First-principles data

With HSE06 + one-dimensional multiphonon theory, we obtain for C on O's site next to interstitial H in bixbyite In2O3 (Ia-3) (net spin 1 μB at charge +2 and 0 μB at charge +1) (remark: it has rearranged away from the named sites; one charge is never the lowest (negative U); a lower electronic state was found; other routes probably dominate; such values missed their lab check badly, and real capture can be far faster) a direct multiphonon capture cross-section at 300 K (electron capture at charge +2) of 1.2e-15 cm², a direct multiphonon capture cross-section at 150 K (electron capture at charge +2) of 9.4e-16 cm², a direct multiphonon capture cross-section at 450 K (electron capture at charge +2) of 1.3e-15 cm², a direct multiphonon capture coefficient at 300 K (electron capture at charge +2) of 3.1e-08 cm³/s and an activation energy of the capture cross-section near 300 K (electron capture at charge +2) of 0.01 eV.
Calculations on a C atom (bonded to 3 H and C; 2.3 Å above the adsorbate-free surface's top heavy atom) of intact adsorbed AlEt3 on clean monoclinic ZrO2(-111) surface (adsorbed at an areal density of 0.75/nm²) with r2SCAN+rVV10 yield a bond length C-H of 1.10 Å and a bond length C-C of 1.54 Å.
Calculations on substitutional Mg at the Ti site 1.1 Å below the Si/Ti-terminated Ti5Si3(0001) surface with RPBE on rescaled rev-vdW-DF2 geometries (remark: the same calculation in rev-vdW-DF2 missed its lab check on pure metals) yield a substitution energy (Mg taken from solid Mg, Ti returned to solid Ti) of 1.57 eV and a segregation energy (from the like site 3.8 Å deep, negative if this site is favored) of -0.04 eV.
Calculations on the recoil ejection of OSiF2(OH) from the surface of a-SiO2 with free OH (reconstructed) + 5.5 HF nm⁻² (OSiF2(OH) launched as a whole with 14.4 eV along the outward normal, its O having 1 bond to surface Si and lying 2.54 Å below the outermost atom, 1.45 nm² surface cell, T = 0 K, single trajectory) with r2SCAN molecular dynamics (remark: a learned potential made the glass) yield a greatest force pulling the OSiF2(OH) back of 5.89 eV/Å, a rise of the OSiF2(OH) at the greatest force of 1.64 Å, an angle of its flight from the normal (as the OSiF2(OH) comes clear) of 29 degrees, a kinetic energy of its lateral motion (as the OSiF2(OH) comes clear) of 0.30 eV, a kinetic energy of its rotation and vibration (as the OSiF2(OH) comes clear) of 0.85 eV and a kinetic energy of the slab (as the OSiF2(OH) comes clear) of 2.55 eV.
With LDA + Kubo-Greenwood on PBEsol geometries, we obtain for amorphous Ni72Al18O10 (melt-quenched, begun with parallel moments, atoms at rest, two spin channels in parallel) (remark: the same calculation in PBEsol missed its lab check on glasses; spin mixing could raise it; its elements have begun to separate, so it may depend on the cell's size; a learned potential made the glass) a residual resistivity of 110 μΩ cm.
Calculations on a C atom (in CH3Al; bonded to 3 H and Al) of the adsorbed product of the step AlMe2* → AlMe* + Me* (earlier: AlMe3 monomer dissociates at its bond to Me) on clean Ge(100)-p(2×2) with buckled dimers (adsorbed at an areal density of 0.78/nm²) with r2SCAN on r2SCAN+rVV10 geometries (remark: the product may have lower forms) yield a Bader charge of C (ground state) of -0.73 e, a Bader charge of C (with the core hole, counting its charge) of -1.43 e and an adsorbate's gain of Bader electrons with the core hole (which overstates the charge transfer) of 0.39.
Calculations on an O atom (bonded to 3 Ga; 2.51 Å from the defect) at an O vacancy (charge 0; the missing O was bonded to 3 Ga; nearest metals Ga at 1.4 Å, Ga at 1.7 Å, Ga at 2.8 Å, Ga at 3.1 Å and Ga at 3.3 Å) in amorphous In-Ga oxide (In:Ga = 1:5) with HSE06 on r2SCAN geometries (remark: such values missed their lab check; a learned potential made the glass; includes a lasting rearrangement of the glass) yield a quadrupole coupling C_Q of ¹⁷O of 6.82 MHz.
With HSE06, we obtain for a Be(C) center in 4H-silicon carbide (4H polytype, charge +3, spin 1/2, on the quasi-cubic site of C, about C1 symmetry, nucleus: Si with 3 C at 1.84 to 1.93 Å and 1 Be at 2.37 Å, 3.15 Å from the atom with the most spin) (remark: the isotropic part lacks core polarization) an isotropic ²⁹Si hyperfine coupling a of -47.7 MHz and an axial ²⁹Si hyperfine coupling b (A∥ = a + 2b) of -7.03 MHz.
With DD-r2SCAN, we obtain for N on O's site next to a vacancy of Ga in β-Ga2O3 (C2/m) (on the Ga site with 4 O neighbours at a mean 1.84 Å and the O site with 3 Ga neighbours at a mean 1.87 Å, net spin 1 μB at charge +1 and 2 μB at charge 0, in a metastable form at charge +1) (remark: it has rearranged away from the named sites; the same atoms are lower as another defect; one charge is never the lowest (negative U); such values missed their lab check) a vertical photoionization energy (electron release from charge 0) of 4.70 eV.
Calculations on H interstitial close to the Si(001)/Al2O3 interface (upper (001) Si/Al2O3 face, interface 1, 3.7 Å into Si, bonded to 2 Si (charge +1) or 1 Si (charge -1)) with r2SCAN (remark: one site in one model; its depth differs with its charge; the same calculation in HSE06 missed its lab check) yield a transition level above valence band of Si (+1/0) of 0.45 eV.
Calculations on Ge on Y's site next to Si on Y's site in cubic Y2O3 (Ia-3) (charge -2, on the Y site with 6 O at 2.25 to 2.33 Å, atom: Ge with 2 O at 1.95 to 1.97 Å and 1 Si at 2.58 Å, part of the defect) with HSE06 ΔSCF on r2SCAN geometries (remark: such values missed their lab check) yield a core-level Ge 2p binding-energy shift (relative to Ge on Y's site at charge +1) of -2.91 eV.
With ωB97M-V/SMD//B3LYP-D4 with no outer waters, we obtain for [RuO3(C2H5NO2)(H2O)](aq) (trigonal bipyramidal, triplet, ligand bound by 1 amine N, protonated at carboxyl O; ligand, in any protonation state: glycinate) a Wiberg bond order from Ru to the ligand's amine N of 0.43, a lowest Wiberg bond order from Ru to oxo of 1.26, a highest Wiberg bond order from Ru to oxo of 1.28 and a Wiberg bond order from Ru to water of 0.23.